compound, system, method, remark, result
Y-doped polar orthorhombic HfO2 (Pca2₁) with Y on 6.25% of cation sites and charge-compensating vacancies on 1.56% of O sites, "epitaxially strained to the (001) plane of the polar phase at -1% biaxial strain, in its own lowest-energy orientation, single Hf30Y2O63 SQS", r2SCAN+rVV10, -, average volume per cation 33.03 Å3; mean of the two in-plane normal stresses (positive in tension) -4.8 GPa
"P42/nmc tetragonal ZrO2, Nd on 6.25% of cation sites, compensating O vacancies on 1.56% of O sites", "epitaxially strained to the (111) plane of the polar phase at -2% biaxial strain, in its own lowest-energy orientation, single Zr30Nd2O63 SQS", r2SCAN+rVV10, -, average volume per cation 33.74 Å3; mean of the two in-plane normal stresses (positive in tension) -3.9 GPa
zinc blende BeO with Zn on 16.7% of the cation sites, "stress-free, one quasi-random Be40Zn8O48 cell", r2SCAN+rVV10, -, average volume per cation 15.04 Å3
rocksalt-structured Al0.67Sc0.33N with 4.17% of its cation sites taken by Zn and 4.17% by Hf, "cell and ions relaxed to zero stress, single Al28Sc16Hf2Zn2N48 SQS cell", r2SCAN+rVV10, -, average volume per cation 19.18 Å3
"Ca- and W-codoped o-HfO2 (Pca2₁), Ca at 3.12% and W at 3.12% of the cation sublattice", "unstressed, one Hf30CaWO64 SQS, uniform polarization inversion, SA-type oxygen displacement across the cation planes, Pbcm structure on the path", r2SCAN+rVV10, -, V/N_cation at the transition state 32.44 Å3; calculated VBM–CBM gap (at the transition state) 2.77 eV
"Ga-substituted Pbca Hf0.5Zr0.5O2 (antipolar orthorhombic), Ga/(all cations) = 12.5%, compensating O vacancy site fraction = 3.12%", "epitaxially strained to the (111) plane of the polar phase at -2% biaxial strain, in its own lowest-energy orientation, single Hf14Zr14Ga4O62 SQS", r2SCAN+rVV10, -, average volume per cation 32.34 Å3; mean of the two in-plane normal stresses (positive in tension) -4.6 GPa
La-doped polar orthorhombic ZrO2 (Pca2₁) with La on 6.25% of cation sites and charge-compensating vacancies on 1.56% of O sites, "(111)-oriented film at +2% epitaxial strain, biaxial, one Zr30La2O63 special quasirandom structure, uniform switching through the t-phase", r2SCAN+rVV10, the tetragonal structure is distorted, V/N_cation at the transition state 35.25 Å3; calculated VBM–CBM gap (at the transition state) 3.74 eV